{"formula": "homogeneous gas-phase protolytic reaction between RhF6 and CH3CH2OH producing Rh(CH3CH2O)F5 and HF", "xc": "ωB97X-D3(BJ)", "H-F distance (new bond in the second product) [Å]": 0.93, "H-F Mayer bond order (new bond in the second product)": 0.97}
{"formula": "ZnO (hexagonal, P63mc) with 6.25% I occupancy on the O site (2.6×10²¹ cm⁻³)", "case": "periodic dopants in the neutral charge state, lattice vectors of the r2SCAN-relaxed undoped host, spin-orbit effects omitted", "xc": "HSE06 on r²SCAN geometries", "remark": "not checked against measurements; the structure may be peculiar to so small a cell", "number of free electrons per dopant": 1}